silicon on the aluminum site near the interface of a-Al2O3 on a-InGaZn4O7, z = 2.0 Å into a-Al2O3 (z = 0 at interface 1), bonding neighbors: 4 O by r2SCAN (remark: one site in one model; shallow levels aren't counted) → stable charge across the gap of amorphous InGaZn4O7 1 e
regular Hf atom (as a self-trapping site) near the interface of amorphous HfO2 on amorphous InGaZn4O7, z = 0.6 Å into a-HfO2 (z = 0 at interface 1), bonding neighbors: 5 O by HSE06 (remark: one site in one model; shallow levels aren't counted) → stable charge across the gap of amorphous InGaZn4O7 0.00 e